Simulation summary

Task: estimate the SCAN+rVV10 result for a lutetium dopant on a calcium site in scheelite-type calcium molybdenum oxide (site fraction 1/8).
Answer: cell spin magnetic moment 1.002 μ_B and largest single-site spin moment (m_max) 0.347 μ_B

Task: estimate the PBEsol+SOC result for a bismuth dopant on a sulfur site in Cd3STe2 in P3m1 (site fraction 1/4) (remark: doubtful).
Answer: cell spin magnetic moment 0.001 μ_B and largest single-site spin moment (m_max) 0.000 μ_B

Task: estimate the hybrid DFT (HSE06) result for strontium tungsten oxide in I41/amd.
Answer: lattice constant a 7.719 angstrom, length of lattice vector c 6.903 angstrom, mass density 5.418 g/cm³, mean distance to the closest neighbouring atom 1.905 angstrom and mean interatomic distance between tungsten and its 4 nearest neighbouring atoms 1.779 angstrom
When SrWO4 (scheelite, I41/a) is measured, the density is 6.354 g/cm³.

Q: What does optPBE-vdW give for a neutral Rh interstitial in BaRh2Zn2 in I4/mmm (25-atom cell)?
A: The electronic DOS in a window of about ±0.4 eV centered on the Fermi energy is 0.528 states/eV per atom.

Task: estimate the r2SCAN+D3(BJ)-ATM result for a ZnNa2PH(0 1 0) slab in P21/m (slab thickness = 9.9 Å).
Answer: surface energy 0.7 J m⁻²

Task: estimate the DFT (PBEsol) result for NbTa3As2P2 in Cm.
Answer: E_form -0.8 eV atom⁻¹

Q: What does DFT (r2SCAN) give for a niobium dopant on a zirconium site in ZnMoZrHf in P4mm (site fraction 1/8)?
A: The lattice constant a is 3.384 angstrom, the length of lattice vector c is 6.380 angstrom, the ⟨d_NN⟩ (dopant site, 14-fold coordination) is 3.040 angstrom and the per-atom volume change ΔV/V_0 is -0.822 %.

Task: estimate the optB88-vdW result for a neutral gold vacancy defect (next to 7 Au, 1 Ba and 6 Pd) in Au7Pd5Ba in C2 (26-atom cell, μ_i = μ_i(pure element)) (remark: doubtful: it includes the strain energy of another functional's geometry).
Answer: defect formation energy 0.9 eV

Task: estimate the MS1 result for V substituting for Ru in RuB2 in Pmmn (1 in 8) (remark: doubtful: it includes the strain energy of another functional's geometry).
Answer: substitution energy E_sub -1.1 eV

Task: estimate the PET-OMat-S (machine-learned potential) result for the (110) surface of Sr4O3F2 in C2/m (10.2 Å film).
Answer: surface energy 1.1 J m⁻²

Task: estimate the hybrid DFT (HSE06) result for Sn substituting for Ge in rutile GeO2 in P42/mnm (1 in 8).
Answer: lattice constant a 4.459 angstrom, length of lattice vector c 2.902 angstrom, ⟨d_NN⟩ (dopant site, 6-fold coordination) 2.009 angstrom and per-atom volume change ΔV/V_0 3.731 %

Q: What does HISS give for a thin (100)-oriented layer of Ga3MgBa (thickness ≈ 14 Å, In substituted for the outermost Ga)?
A: The electronic DOS in a window of about ±0.2 eV centered on the Fermi energy is 0.382 states/eV per atom.